Computed values

Formula & System & Method & Remark & Free-surface segregation energy from a substitutional site in bulk CoSi2 (negative if bound) (solute on the CoSi2 fracture surface) [eV] \\
\hline
atom of titanium in place of silicon at the coincidence boundary between (0001)-oriented ruthenium and the Si-terminated (111) face of CoSi$_{2}$ & one solute atom per 0.86 nm², matched at 7:13 surface cells, rotated by 5.2°, Ru strained by 2% and 2% & r2SCAN & not checked against measurements; an idealized interface, with no sites tried inside the Ru; the conductor would break within itself first & -0.30 \\